Computed values

- TiRuIrGa (space group F-43m), holes: r²SCAN + SOC (remark: The undoped crystal's own electrons and holes change the coefficient by 10 μV/K or more up to 10¹⁹ per cm³ at 300 K, up to 10²⁰ at 600 K and up to 10²⁰ at 900 K, and the second set's often at heavier doping and lower temperature too. Those values hang on the gap, and on giving electrons and holes the same relaxation time. HSE06 gives these bands a gap of 0.52 eV) Seebeck coefficient at 300 K and a carrier concentration of 1e+18 cm⁻³ 25 uV/K, Seebeck coefficient at 300 K and a carrier concentration of 1e+19 cm⁻³ 87 uV/K, Seebeck coefficient at 300 K and a carrier concentration of 1e+20 cm⁻³ 70 uV/K
- Sr2(NO3)(OH)3 (space group P-62m), p-type carriers: r²SCAN + SOC (remark: The holes are so heavy that they may hop rather than move in bands, which the calculation assumes) Seebeck coefficient at 300 K and a carrier concentration of 1e+18 cm⁻³ 785 uV/K, Seebeck coefficient at 300 K and a carrier concentration of 1e+19 cm⁻³ 586 uV/K, Seebeck coefficient at 300 K and a carrier concentration of 1e+20 cm⁻³ 388 uV/K, Seebeck coefficient at 300 K and a carrier concentration of 1e+21 cm⁻³ 192 uV/K
- CuScHfSe4 (space group Imma), mobile electrons: r²SCAN + SOC (remark: The undoped crystal's own electrons and holes change the coefficient by 10 μV/K or more up to 10¹⁹ per cm³ at 300 K, up to 10¹⁹ at 600 K and up to 10²⁰ at 900 K, and the second set's often at heavier doping and lower temperature too. Those values hang on the gap, and on giving electrons and holes the same relaxation time. r2SCAN usually makes a gap too narrow. HSE06 gives these bands a gap of 0.47 eV) Seebeck coefficient at 300 K and a carrier concentration of 1e+18 cm⁻³ -33 uV/K, Seebeck coefficient at 300 K and a carrier concentration of 1e+19 cm⁻³ -103 uV/K, Seebeck coefficient at 300 K and a carrier concentration of 1e+20 cm⁻³ -47 uV/K
- Na2HgPb (space group F-43m), p-type carriers: r²SCAN + SOC (remark: The undoped crystal's own electrons and holes change the coefficient by 10 μV/K or more up to 10²⁰ per cm³ at 300 K, up to 10²¹ at 600 K and up to 10²¹ at 900 K, and the second set's often at heavier doping and lower temperature too. Those values, of which some even have their sign reversed, hang on the overlap, and on giving electrons and holes the same relaxation time. r2SCAN can close a real gap. HSE06 gives these bands no gap) Seebeck coefficient at 300 K and a carrier concentration of 1e+18 cm⁻³ -16 uV/K, Seebeck coefficient at 300 K and a carrier concentration of 1e+19 cm⁻³ -16 uV/K, Seebeck coefficient at 300 K and a carrier concentration of 1e+20 cm⁻³ -15 uV/K, Seebeck coefficient at 300 K and a carrier concentration of 1e+21 cm⁻³ 13 uV/K
- beta-BaZn2As2 (space group I4/mmm), p-type carriers: r²SCAN + SOC (remark: The undoped crystal's own electrons and holes change the coefficient by 10 μV/K or more up to 10¹⁹ per cm³ at 300 K, up to 10²⁰ at 600 K and up to 10²⁰ at 900 K, and the second set's often at heavier doping and lower temperature too. Those values, of which some even have their sign reversed, hang on the overlap, and on giving electrons and holes the same relaxation time. r2SCAN can close a real gap. HSE06 gives these bands a gap of 0.27 eV) Seebeck coefficient at 300 K and a carrier concentration of 1e+18 cm⁻³ -3 uV/K, Seebeck coefficient at 300 K and a carrier concentration of 1e+19 cm⁻³ 83 uV/K, Seebeck coefficient at 300 K and a carrier concentration of 1e+20 cm⁻³ 61 uV/K, Seebeck coefficient at 300 K and a carrier concentration of 1e+21 cm⁻³ 44 uV/K
- Bi2CuScS5 (space group Cmc2_1), mobile electrons: HSE06 + SOC Seebeck coefficient at 300 K and a carrier concentration of 1e+18 cm⁻³ -434 uV/K, Seebeck coefficient at 300 K and a carrier concentration of 1e+19 cm⁻³ -243 uV/K, Seebeck coefficient at 300 K and a carrier concentration of 1e+20 cm⁻³ -122 uV/K, Seebeck coefficient at 300 K and a carrier concentration of 1e+21 cm⁻³ -41 uV/K
- MgTiNi2Sb2 (space group I-42d), p-type carriers: r²SCAN + SOC (remark: The undoped crystal's own electrons and holes change the coefficient by 10 μV/K or more up to 10¹⁹ per cm³ at 600 K and up to 10²⁰ at 900 K, and the second set's often at heavier doping and lower temperature too. Those values hang on the gap, and on giving electrons and holes the same relaxation time. HSE06 gives these bands a gap of 0.54 eV) Seebeck coefficient at 300 K and a carrier concentration of 1e+18 cm⁻³ 512 uV/K, Seebeck coefficient at 300 K and a carrier concentration of 1e+19 cm⁻³ 320 uV/K, Seebeck coefficient at 300 K and a carrier concentration of 1e+20 cm⁻³ 165 uV/K, Seebeck coefficient at 300 K and a carrier concentration of 1e+21 cm⁻³ 69 uV/K
- Sr3GeO (space group Imma), mobile electrons: r²SCAN + SOC (remark: The undoped crystal's own electrons and holes change the coefficient by 10 μV/K or more up to 10¹⁸ per cm³ at 600 K and up to 10¹⁹ at 900 K, and the second set's often at heavier doping and lower temperature too. Those values hang on the gap, and on giving electrons and holes the same relaxation time. r2SCAN usually makes a gap too narrow. HSE06 gives these bands a gap of 0.56 eV) Seebeck coefficient at 300 K and a carrier concentration of 1e+18 cm⁻³ -370 uV/K, Seebeck coefficient at 300 K and a carrier concentration of 1e+19 cm⁻³ -187 uV/K, Seebeck coefficient at 300 K and a carrier concentration of 1e+20 cm⁻³ -65 uV/K
- Ag2CdGeTe3Se (space group Cm), electrons: r²SCAN + SOC (remark: The undoped crystal's own electrons and holes change the coefficient by 10 μV/K or more up to 10¹⁹ per cm³ at 600 K and up to 10¹⁹ at 900 K, and the second set's often at heavier doping and lower temperature too. Those values hang on the gap, and on giving electrons and holes the same relaxation time. r2SCAN usually makes a gap too narrow. HSE06 gives these bands a gap of 0.50 eV) Seebeck coefficient at 300 K and a carrier concentration of 1e+18 cm⁻³ -195 uV/K, Seebeck coefficient at 300 K and a carrier concentration of 1e+19 cm⁻³ -104 uV/K, Seebeck coefficient at 300 K and a carrier concentration of 1e+20 cm⁻³ -58 uV/K
- SrMg(SO4)2 (space group R-3), p-type carriers: HSE06 + SOC (remark: The holes are so heavy that they may hop rather than move in bands, which the calculation assumes) Seebeck coefficient at 300 K and a carrier concentration of 1e+18 cm⁻³ 790 uV/K, Seebeck coefficient at 300 K and a carrier concentration of 1e+19 cm⁻³ 592 uV/K, Seebeck coefficient at 300 K and a carrier concentration of 1e+20 cm⁻³ 395 uV/K, Seebeck coefficient at 300 K and a carrier concentration of 1e+21 cm⁻³ 211 uV/K
- BiInF6 (space group R-3), p-type carriers: HSE06 + SOC Seebeck coefficient at 300 K and a carrier concentration of 1e+18 cm⁻³ 687 uV/K, Seebeck coefficient at 300 K and a carrier concentration of 1e+19 cm⁻³ 488 uV/K, Seebeck coefficient at 300 K and a carrier concentration of 1e+20 cm⁻³ 294 uV/K, Seebeck coefficient at 300 K and a carrier concentration of 1e+21 cm⁻³ 118 uV/K
- 2H-CuInO2, p-type carriers: r²SCAN + SOC (remark: The undoped crystal's own electrons and holes change the coefficient by 10 μV/K or more up to 10¹⁹ per cm³ at 600 K and up to 10²⁰ at 900 K, and the second set's often at heavier doping and lower temperature too. Those values, of which some even have their sign reversed, hang on the gap, and on giving electrons and holes the same relaxation time. r2SCAN usually makes a gap too narrow. HSE06 gives these bands a gap of 1.68 eV) Seebeck coefficient at 300 K and a carrier concentration of 1e+18 cm⁻³ 814 uV/K, Seebeck coefficient at 300 K and a carrier concentration of 1e+19 cm⁻³ 616 uV/K, Seebeck coefficient at 300 K and a carrier concentration of 1e+20 cm⁻³ 417 uV/K, Seebeck coefficient at 300 K and a carrier concentration of 1e+21 cm⁻³ 221 uV/K
- YAg3P2S8 (space group C2/c), electrons: HSE06 + SOC Seebeck coefficient at 300 K and a carrier concentration of 1e+18 cm⁻³ -542 uV/K, Seebeck coefficient at 300 K and a carrier concentration of 1e+19 cm⁻³ -347 uV/K, Seebeck coefficient at 300 K and a carrier concentration of 1e+20 cm⁻³ -174 uV/K, Seebeck coefficient at 300 K and a carrier concentration of 1e+21 cm⁻³ -59 uV/K
- luzonite-type In3GaAs4 (space group P-43m), holes: HSE06 + SOC Seebeck coefficient at 300 K and a carrier concentration of 1e+18 cm⁻³ 448 uV/K, Seebeck coefficient at 300 K and a carrier concentration of 1e+19 cm⁻³ 256 uV/K, Seebeck coefficient at 300 K and a carrier concentration of 1e+20 cm⁻³ 101 uV/K, Seebeck coefficient at 300 K and a carrier concentration of 1e+21 cm⁻³ 38 uV/K
- AgZnVO4 (space group I-4), p-type carriers: r²SCAN + SOC (remark: The holes are so heavy that they may hop rather than move in bands, which the calculation assumes) Seebeck coefficient at 300 K and a carrier concentration of 1e+18 cm⁻³ 831 uV/K, Seebeck coefficient at 300 K and a carrier concentration of 1e+19 cm⁻³ 633 uV/K, Seebeck coefficient at 300 K and a carrier concentration of 1e+20 cm⁻³ 434 uV/K, Seebeck coefficient at 300 K and a carrier concentration of 1e+21 cm⁻³ 236 uV/K
- Ba3SrMg4F16 (space group Cm), mobile electrons: r²SCAN + SOC Seebeck coefficient at 300 K and a carrier concentration of 1e+18 cm⁻³ -418 uV/K, Seebeck coefficient at 300 K and a carrier concentration of 1e+19 cm⁻³ -226 uV/K, Seebeck coefficient at 300 K and a carrier concentration of 1e+20 cm⁻³ -74 uV/K
- BaBeSiO4 (space group Cm), holes: HSE06 + SOC Seebeck coefficient at 300 K and a carrier concentration of 1e+18 cm⁻³ 677 uV/K, Seebeck coefficient at 300 K and a carrier concentration of 1e+19 cm⁻³ 479 uV/K, Seebeck coefficient at 300 K and a carrier concentration of 1e+20 cm⁻³ 285 uV/K, Seebeck coefficient at 300 K and a carrier concentration of 1e+21 cm⁻³ 115 uV/K
- Sr2NdTaO6 (space group P21/c), holes: r²SCAN + SOC (remark: The holes are so heavy that they may hop rather than move in bands, which the calculation assumes) Seebeck coefficient at 300 K and a carrier concentration of 1e+18 cm⁻³ 790 uV/K, Seebeck coefficient at 300 K and a carrier concentration of 1e+19 cm⁻³ 592 uV/K, Seebeck coefficient at 300 K and a carrier concentration of 1e+20 cm⁻³ 394 uV/K, Seebeck coefficient at 300 K and a carrier concentration of 1e+21 cm⁻³ 199 uV/K
- Li2Sn(OH)6 (space group P21/c), electrons: HSE06 + SOC Seebeck coefficient at 300 K and a carrier concentration of 1e+18 cm⁻³ -403 uV/K, Seebeck coefficient at 300 K and a carrier concentration of 1e+19 cm⁻³ -212 uV/K, Seebeck coefficient at 300 K and a carrier concentration of 1e+20 cm⁻³ -66 uV/K
- HgCd2S3 (space group Cmc2_1), p-type carriers: r²SCAN + SOC (remark: The undoped crystal's own electrons and holes change the coefficient by 10 μV/K or more up to 10¹⁸ per cm³ at 900 K, and the second set's often at heavier doping and lower temperature too. Those values hang on the gap, and on giving electrons and holes the same relaxation time. r2SCAN usually makes a gap too narrow. HSE06 gives these bands a gap of 1.60 eV) Seebeck coefficient at 300 K and a carrier concentration of 1e+18 cm⁻³ 567 uV/K, Seebeck coefficient at 300 K and a carrier concentration of 1e+19 cm⁻³ 370 uV/K, Seebeck coefficient at 300 K and a carrier concentration of 1e+20 cm⁻³ 188 uV/K, Seebeck coefficient at 300 K and a carrier concentration of 1e+21 cm⁻³ 63 uV/K
- Cu2HgSnSeS3 (space group Cm), mobile electrons: r²SCAN + SOC (remark: The undoped crystal's own electrons and holes change the coefficient by 10 μV/K or more up to 10¹⁸ per cm³ at 300 K, up to 10¹⁹ at 600 K and up to 10¹⁹ at 900 K, and the second set's often at heavier doping and lower temperature too. Those values hang on the gap, and on giving electrons and holes the same relaxation time. r2SCAN usually makes a gap too narrow. HSE06 gives these bands a gap of 0.62 eV) Seebeck coefficient at 300 K and a carrier concentration of 1e+18 cm⁻³ -85 uV/K, Seebeck coefficient at 300 K and a carrier concentration of 1e+19 cm⁻³ -64 uV/K, Seebeck coefficient at 300 K and a carrier concentration of 1e+20 cm⁻³ -35 uV/K
- Hg3CdS4 (space group I-42m), p-type carriers: HSE06 + SOC Seebeck coefficient at 300 K and a carrier concentration of 1e+18 cm⁻³ 571 uV/K, Seebeck coefficient at 300 K and a carrier concentration of 1e+19 cm⁻³ 374 uV/K, Seebeck coefficient at 300 K and a carrier concentration of 1e+20 cm⁻³ 185 uV/K, Seebeck coefficient at 300 K and a carrier concentration of 1e+21 cm⁻³ 54 uV/K
- SrIn2P2 (space group P63/mmc), electrons: r²SCAN + SOC (remark: The undoped crystal's own electrons and holes change the coefficient by 10 μV/K or more up to 10¹⁸ per cm³ at 900 K, and the second set's often at heavier doping and lower temperature too. Those values hang on the gap, and on giving electrons and holes the same relaxation time. r2SCAN usually makes a gap too narrow. HSE06 gives these bands a gap of 1.03 eV) Seebeck coefficient at 300 K and a carrier concentration of 1e+18 cm⁻³ -228 uV/K, Seebeck coefficient at 300 K and a carrier concentration of 1e+19 cm⁻³ -118 uV/K, Seebeck coefficient at 300 K and a carrier concentration of 1e+20 cm⁻³ -148 uV/K, Seebeck coefficient at 300 K and a carrier concentration of 1e+21 cm⁻³ -52 uV/K
- ZnPo (space group F-43m), mobile electrons: r²SCAN + SOC (remark: The undoped crystal's own electrons and holes change the coefficient by 10 μV/K or more up to 10¹⁸ per cm³ at 300 K, up to 10¹⁸ at 600 K and up to 10¹⁹ at 900 K, and the second set's often at heavier doping and lower temperature too. Those values hang on the gap, and on giving electrons and holes the same relaxation time. r2SCAN can close a real gap. HSE06 gives these bands no gap) Seebeck coefficient at 300 K and a carrier concentration of 1e+18 cm⁻³ -85 uV/K, Seebeck coefficient at 300 K and a carrier concentration of 1e+19 cm⁻³ -49 uV/K
- Cs6OCl4 (space group R-3c), p-type carriers: r²SCAN + SOC (remark: The holes are so heavy that they may hop rather than move in bands, which the calculation assumes) Seebeck coefficient at 300 K and a carrier concentration of 1e+18 cm⁻³ 804 uV/K, Seebeck coefficient at 300 K and a carrier concentration of 1e+19 cm⁻³ 606 uV/K, Seebeck coefficient at 300 K and a carrier concentration of 1e+20 cm⁻³ 407 uV/K, Seebeck coefficient at 300 K and a carrier concentration of 1e+21 cm⁻³ 204 uV/K
- WO2Cl2 (space group Pmc2_1), mobile electrons: HSE06 + SOC Seebeck coefficient at 300 K and a carrier concentration of 1e+18 cm⁻³ -527 uV/K, Seebeck coefficient at 300 K and a carrier concentration of 1e+19 cm⁻³ -329 uV/K, Seebeck coefficient at 300 K and a carrier concentration of 1e+20 cm⁻³ -136 uV/K, Seebeck coefficient at 300 K and a carrier concentration of 1e+21 cm⁻³ -18 uV/K
- Ca4PdO6 (space group R-3c), p-type carriers: r²SCAN + SOC Seebeck coefficient at 300 K and a carrier concentration of 1e+18 cm⁻³ 752 uV/K, Seebeck coefficient at 300 K and a carrier concentration of 1e+19 cm⁻³ 554 uV/K, Seebeck coefficient at 300 K and a carrier concentration of 1e+20 cm⁻³ 360 uV/K, Seebeck coefficient at 300 K and a carrier concentration of 1e+21 cm⁻³ 181 uV/K
- NbNiAs (space group Pnma), mobile electrons: r²SCAN + SOC (remark: The undoped crystal's own electrons and holes change the coefficient by 10 μV/K or more up to 10²¹ per cm³ at 300 K, up to 10²¹ at 600 K and up to 10²¹ at 900 K, and the second set's often at heavier doping and lower temperature too. Those values, of which some even have their sign reversed, hang on the overlap, and on giving electrons and holes the same relaxation time. r2SCAN can close a real gap. HSE06 gives these bands no gap) Seebeck coefficient at 300 K and a carrier concentration of 1e+18 cm⁻³ 14 uV/K, Seebeck coefficient at 300 K and a carrier concentration of 1e+19 cm⁻³ 14 uV/K, Seebeck coefficient at 300 K and a carrier concentration of 1e+20 cm⁻³ 8 uV/K, Seebeck coefficient at 300 K and a carrier concentration of 1e+21 cm⁻³ -40 uV/K
- defect chalcopyrite CdGa2Te4 (space group I-4), p-type carriers: HSE06 + SOC Seebeck coefficient at 300 K and a carrier concentration of 1e+18 cm⁻³ 388 uV/K, Seebeck coefficient at 300 K and a carrier concentration of 1e+19 cm⁻³ 218 uV/K, Seebeck coefficient at 300 K and a carrier concentration of 1e+20 cm⁻³ 113 uV/K, Seebeck coefficient at 300 K and a carrier concentration of 1e+21 cm⁻³ 37 uV/K
- La2NCl3 (space group Ibam), holes: r²SCAN + SOC Seebeck coefficient at 300 K and a carrier concentration of 1e+18 cm⁻³ 597 uV/K, Seebeck coefficient at 300 K and a carrier concentration of 1e+19 cm⁻³ 401 uV/K, Seebeck coefficient at 300 K and a carrier concentration of 1e+20 cm⁻³ 218 uV/K, Seebeck coefficient at 300 K and a carrier concentration of 1e+21 cm⁻³ 102 uV/K
- Sr7Zr(BO3)6 (space group R-3), p-type carriers: r²SCAN + SOC (remark: The holes are so heavy that they may hop rather than move in bands, which the calculation assumes) Seebeck coefficient at 300 K and a carrier concentration of 1e+18 cm⁻³ 763 uV/K, Seebeck coefficient at 300 K and a carrier concentration of 1e+19 cm⁻³ 564 uV/K, Seebeck coefficient at 300 K and a carrier concentration of 1e+20 cm⁻³ 365 uV/K, Seebeck coefficient at 300 K and a carrier concentration of 1e+21 cm⁻³ 162 uV/K
- Ca3Si9B36C (space group R3m), holes: HSE06 + SOC Seebeck coefficient at 300 K and a carrier concentration of 1e+18 cm⁻³ 573 uV/K, Seebeck coefficient at 300 K and a carrier concentration of 1e+19 cm⁻³ 376 uV/K, Seebeck coefficient at 300 K and a carrier concentration of 1e+20 cm⁻³ 187 uV/K, Seebeck coefficient at 300 K and a carrier concentration of 1e+21 cm⁻³ 38 uV/K